Computed values

When CaAg2Te2 [#164] is calculated with HSEsol, the net magnetic moment μ is 0.0 μ_B/atom. We ran r²SCAN on PrCuS2 [#14] (remark: 4f moments left out) and found that its net magnetic moment μ is 0.0 μ_B/atom. When K4Fe2O5 [P21/c] is calculated with r²SCAN+U, the net magnetic moment μ is 0.0 μ_B/atom. When L21 Rh2HfAl is calculated with r²SCAN (remark: the magnetic order is undecided), the net magnetic moment μ is 0.1 μ_B/atom.